Calculated properties

When an O atom (neighbours In at 2.09 Å (which has 4 O), Zn at 2.13 Å (5 O), In at 2.14 Å (4 O), Zn at 2.15 Å (4 O); 3.6 Å from the defect) at an O vacancy (charge +1; the missing O was bonded to 1 In, 1 Ga and 1 Zn; nearest metals In at 1.8 Å, Zn at 2.1 Å, Ga at 2.8 Å, In at 3.0 Å and Ga at 3.3 Å) in a-InGaZnO4 at a low density of 5.24 g/cm³ is calculated with LAK on r2SCAN geometries (remark: not checked against measurements; a learned potential made the glass; this form is never the stable one in HSE06), the isotropic ¹⁷O hyperfine coupling is -55.9 MHz, the principal ¹⁷O hyperfine value (smallest in size) is -45.7 MHz, the principal ¹⁷O hyperfine value (middle in size) is -46.6 MHz and the principal ¹⁷O hyperfine value (largest in size) is -75.5 MHz.